DFT results

HfSi2O6 (C2) was studied in PBE, where its volume per atom equals 16.2 Å³/atom.